DFT results

With r²SCAN, we obtain for B4HfMg [Immm, no. 71] a net magnetic moment μ of 0.0 μ_B/atom.

With r²SCAN, we obtain for NaSbBr2F2 [C2/c] a net magnetic moment μ of 0.0 μ_B/atom.

With r²SCAN, we obtain for LaPdGa2 [Cmcm] a net magnetic moment μ of 0.0 μ_B/atom.

Calculations on AlV2 [I4/mmm, no. 139] with r²SCAN yield a net magnetic moment μ of 0.0 μ_B/atom.

Calculations on CsCl-type thallium iodide [Pm-3m, no. 221] with r2SCAN+rVV10 yield a net magnetic moment μ of 0.0 μ_B/atom.

Calculations on OsTa [P4/mmm, no. 123] with r²SCAN yield a net magnetic moment μ of 0.0 μ_B/atom.

Calculations on Ba2Br3CdI3 [P31m, no. 157] with r2SCAN+rVV10 yield a net magnetic moment μ of 0.0 μ_B/atom.

Calculations on NaCuO [Cmcm] with HSE06 yield a net magnetic moment μ of 0.0 μ_B/atom.

With r²SCAN, we obtain for CaGa2Te4 [I422] a net magnetic moment μ of 0.0 μ_B/atom.

Calculations on Au5Cd [P-62m, no. 189] with r²SCAN yield a net magnetic moment μ of 0.0 μ_B/atom.

With r²SCAN, we obtain for AlZn [P4/mmm, no. 123] a net magnetic moment μ of 0.0 μ_B/atom.

Calculations on orthorhombic perovskite ErO3Rh with r²SCAN (remark: 4f moments left out) yield a net magnetic moment μ of 0.0 μ_B/atom.

Calculations on KFeS2 (potassium dithioferrate) [C2/c, no. 15] with r²SCAN yield a net magnetic moment μ of 0.0 μ_B/atom.

With r²SCAN, we obtain for La2Rh2Yb [Cmmm, no. 65] (remark: the magnetic order is undecided) a net magnetic moment μ of 0.0 μ_B/atom.

With r²SCAN, we obtain for Pd2NbIn [Fm-3m] a net magnetic moment μ of 0.0 μ_B/atom.

Calculations on CaYb2Ga2H2 [I4/mmm] with PBE yield a net magnetic moment μ of 0.0 μ_B/atom.

With r2SCAN+rVV10, we obtain for KTlTe2 [P63/mmc] a net magnetic moment μ of 0.0 μ_B/atom.

With r²SCAN, we obtain for Cs4LuO8Sc3 [P212121, no. 19] a net magnetic moment μ of 0.0 μ_B/atom.

With r2SCAN+rVV10, we obtain for B2CdO6Zr [R32, no. 155] a net magnetic moment μ of 0.0 μ_B/atom.

With HSE06, we obtain for HgLi2Se4Si [I-42m, no. 121] a net magnetic moment μ of 0.0 μ_B/atom.

With r²SCAN, we obtain for TiN (titanium nitride) [P63/mmc, no. 194] a net magnetic moment μ of 0.0 μ_B/atom.

With r2SCAN+rVV10, we obtain for Be2Br6Zn [Pmm2, no. 25] a net magnetic moment μ of 0.0 μ_B/atom.

Calculations on BrCl2CsSc [Cmcm, no. 63] with r2SCAN+rVV10 yield a net magnetic moment μ of 0.0 μ_B/atom.

With r²SCAN, we obtain for B12Ba7Ir12 [R-3m, no. 166] (remark: the magnetic order is undecided) a net magnetic moment μ of 0.0 μ_B/atom.

Calculations on BrF3 (bromine trifluoride) [Cmc21, no. 36] with r²SCAN yield a net magnetic moment μ of 0.0 μ_B/atom.

With r²SCAN, we obtain for CsO2Sc [Pna21, no. 33] a net magnetic moment μ of 0.0 μ_B/atom.

With r²SCAN, we obtain for Cu2LiS2 [P-4m2, no. 115] a net magnetic moment μ of 0.0 μ_B/atom.

With r²SCAN, we obtain for BaS2 [I4/mcm] a net magnetic moment μ of 0.0 μ_B/atom.

With r²SCAN, we obtain for Nb9O21(PO4) [I-4] a net magnetic moment μ of 0.0 μ_B/atom.

Calculations on half-Heusler CoNbSb [F-43m, no. 216] with r²SCAN yield a net magnetic moment μ of 0.3 μ_B/atom.

With r²SCAN, we obtain for Hf5Ir3Sc2 [P4/mbm, no. 127] a net magnetic moment μ of 0.0 μ_B/atom.

With PBEsol, we obtain for HgV2O6 (mercury(II) metavanadate) [C2/m, no. 12] a net magnetic moment μ of 0.0 μ_B/atom.